Computed values

a-Si$_{0.69}$Mg$_{0.31}$O$_{0.46}$N$_{0.82}$
functional: r2SCAN+rVV10
remark: a learned potential made the glass; this method failed its lab check; its conductivities tend to be low
Allen-Feldman thermal conductivity at 600 K: 1.53 W/m-K

a-Te$_{46}$Ge$_{20}$Sb$_{20}$Si$_{14}$
functional: r2SCAN+rVV10
remark: a learned potential made the glass; this method failed its lab check; its conductivities tend to be low
Allen-Feldman thermal conductivity at 100 K: 0.126 W/m-K
Allen-Feldman thermal conductivity at 150 K: 0.131 W/m-K
Allen-Feldman thermal conductivity at 200 K: 0.133 W/m-K
Allen-Feldman thermal conductivity at 250 K: 0.134 W/m-K
Allen-Feldman thermal conductivity at 400 K: 0.136 W/m-K
Allen-Feldman thermal conductivity at 500 K: 0.136 W/m-K

amorphous Nb57Pb22Ba21 oxide
functional: r2SCAN with HSE06's shift
remark: a learned potential made the glass
calculated Tauc gap energy E$_T$: 4.000 eV
n(633 nm): 2.051

a-Si$_{0.29}$C$_{0.41}$N$_{0.3}$ (2.181 g/cc)
functional: r2SCAN+rVV10
remark: a learned potential made the glass
elastic modulus (E): 147.724 GPa
mean number of nearest neighbours: 3.160
mean bond length ⟨d⟩: 1.686 Å
per-atom formation energy: -0.113 eV per atom
hydrostatic pressure: -3.329 GPa

a-Te$_{78}$Se$_{15}$Ga$_7$
functional: r2SCAN+rVV10
remark: a learned potential made the glass
harmonic specific heat at 100 K: 0.176 J g⁻¹ K⁻¹
harmonic specific heat at 150 K: 0.195 J g⁻¹ K⁻¹
harmonic specific heat at 200 K: 0.203 J g⁻¹ K⁻¹
harmonic specific heat at 250 K: 0.207 J g⁻¹ K⁻¹
harmonic specific heat at 300 K: 0.209 J g⁻¹ K⁻¹
harmonic specific heat at 400 K: 0.211 J g⁻¹ K⁻¹

a-Al$_{0.82}$La$_{0.18}$O$_{1.5}$
functional: r2SCAN+rVV10
remark: a learned potential made the glass
mass per unit volume: 3.96 g/cc

a-Se$_{54}$Sb$_{46}$
functional: r2SCAN+rVV10
remark: a learned potential made the glass
electronic contribution to the dielectric constant: 12.6
static dielectric constant κ: 31.2

amorphous LaAlO3, Ta on La's site
functional: hybrid DFT (HSE06)
remark: this method failed its lab check; a learned potential made the glass
σ of ε(+2/+1) − E$_{VBM}$ over sites: 0.23 eV
σ of ε(+1/0) − E$_{VBM}$ over sites: 0.53 eV
σ of ε(0/-1) − E$_{VBM}$ over sites: 0.20 eV
σ of ε(+2/0) − E$_{VBM}$ over sites: 0.36 eV
σ of ε(+1/-1) − E$_{VBM}$ over sites: 0.31 eV

a-SiO$_2$-Al$_2$O$_3$-B$_2$O$_3$-Li$_2$O (17.2 mol% Al$_2$O$_3$, 16.4 mol% B$_2$O$_3$ and 15.7 mol% Li$_2$O, balance SiO$_2$)
functional: r2SCAN+rVV10
remark: a learned potential made the glass
density (d): 2.393 g/cc
elastic modulus (E): 69.738 GPa
avg. CN of cations: 3.898
mean bond length ⟨d⟩: 1.711 Å
per-atom formation energy: -2.866 eV per atom

amorphous 60.1SnO$_2$-27.3Ga$_2$O$_3$-12.6In$_2$O$_3$ (mol%)
functional: r2SCAN with HSE06's shift
remark: a learned potential made the glass
n(633 nm): 2.039

amorphous TiO2, interstitial Fe, mean over sites
functional: hybrid DFT (HSE06)
remark: this method failed its lab check; a learned potential made the glass
transition level (4+/3+) above E$_v$: 0.95 eV
transition level (4+/3+) below E$_c$: 3.29 eV
triple donor level (3+/2+) above E$_v$: 2.39 eV
triple donor level (3+/2+) below E$_c$: 1.85 eV

a-SiO$_2$-Y$_2$O$_3$-La$_2$O$_3$ (19.3 mol% Y$_2$O$_3$ and 14 mol% La$_2$O$_3$, balance SiO$_2$)
functional: r2SCAN+rVV10
remark: a learned potential made the glass
average La Born effective charge Z*: 4.02 e
average O Born effective charge Z*: -2.00 e
average Si Born effective charge Z*: 3.18 e
average Y Born effective charge Z*: 3.70 e

amorphous Al71B29 oxide
functional: r2SCAN+rVV10
remark: a learned potential made the glass
Cahill minimum lattice thermal conductivity at 300 K: 1.4 W/m-K
high-temperature limit of the Cahill-Pohl minimum thermal conductivity: 1.9 W/m-K
P-wave velocity V$_P$: 7.89 km/s
S-wave velocity: 4.35 km/s

a-ZnO-ZrO$_2$-Ga$_2$O$_3$-SnO$_2$ (30.4 mol% ZrO$_2$, 8.7 mol% Ga$_2$O$_3$ and 7.6 mol% SnO$_2$, balance ZnO)
functional: r2SCAN+rVV10
remark: a learned potential made the glass
Cahill minimum lattice thermal conductivity at 300 K: 1.0 W/m-K
high-temperature limit of the Cahill-Pohl minimum thermal conductivity: 1.1 W/m-K
P-wave velocity V$_P$: 5.44 km/s
S-wave velocity: 2.75 km/s

a-HfO$_2$-Al$_2$O$_3$-La$_2$O$_3$-ZrO$_2$ (16.2 mol% Al$_2$O$_3$, 15.6 mol% ZrO$_2$ and 13.6 mol% La$_2$O$_3$, balance HfO$_2$)
functional: r2SCAN+rVV10
remark: a learned potential made the glass; this method failed its lab check; its conductivities tend to be low
Allen-Feldman thermal conductivity at 600 K: 0.949 W/m-K

a-S$_{49}$Sb$_{26}$Ge$_{20}$Se$_5$
functional: r2SCAN+rVV10
remark: a learned potential made the glass; this method failed its lab check; its conductivities tend to be low
Allen-Feldman thermal conductivity at 100 K: 0.149 W/m-K
Allen-Feldman thermal conductivity at 150 K: 0.163 W/m-K
Allen-Feldman thermal conductivity at 200 K: 0.170 W/m-K
Allen-Feldman thermal conductivity at 250 K: 0.174 W/m-K
Allen-Feldman thermal conductivity at 400 K: 0.179 W/m-K
Allen-Feldman thermal conductivity at 500 K: 0.180 W/m-K